Simulation summary

We ran GGA-PBEsol on Al<sub>3</sub>Cu<sub>4</sub>PtRu<sub>2</sub> (P3m1) and found that its average DOS within approximately ±0.2 eV of the Fermi level is 0.750 states/eV per atom.
When AlIn<sub>5</sub>P<sub>4</sub>As<sub>2</sub> (P3m1) is calculated with GGA-PBEsol, the formation enthalpy is -0.24 eV per atom.
We ran GGA-PBEsol on Mo<sub>2</sub>CuZnO<sub>8</sub> (P-1) and found that its magnetic moment per atom is 0.08 Bohr magnetons per atom.
When Sn<sub>2</sub>Fe<sub>3</sub> (R-3m) (under uniaxial strain of +3% in the [0001] direction) is calculated with PET-OMat-S (machine-learned potential), the volume per atom is 16.6 Å³/atom.
We ran HSE06 hybrid DFT on a sheet of AmOBr (+1.5% biaxial strain in its plane) and found that its VBM depth below vacuum is 6.68 eV.
We ran MACE-MPA-0 (machine-learned potential) on Pb4TaNbO9 (P3c1) (remark: without LO-TO splitting) and found that its maximum zone-center phonon frequency (no LO-TO splitting) is 709 cm⁻¹.
We ran GGA-PBEsol on YLaO<sub>2</sub>Te (I4mm) and found that its low-frequency dielectric constant is 22.0.
When In<sub>2</sub>Sc<sub>2</sub>YN<sub>5</sub> (C2/c) is calculated with r2SCAN meta-GGA (remark: doubtful), the harmonic mean of the directional hole effective masses is 0.872 m0.
We ran PBE0@PBE on NbHfSrNaO<sub>6</sub> (F-43m) (+3% (001) biaxial strain, out-of-plane dimension fixed) and found that its computed electronic band gap is 4.92 eV.
When InAcOTe<sub>2</sub> (P4/nmm) is calculated with GGA-PBEsol (remark: without LO-TO splitting), the maximum zone-center phonon frequency (no LO-TO splitting) is 398 cm⁻¹.
We ran r2SCAN meta-GGA on In<sub>2</sub>CuNaSe<sub>4</sub> (Ama2) and found that its computed electronic band gap is 0.00 eV.
When PtRuSc<sub>2</sub> (Fm-3m) is calculated with HSE06 hybrid DFT, the average DOS within approximately ±0.2 eV of the Fermi level is 0.143 states/eV per atom.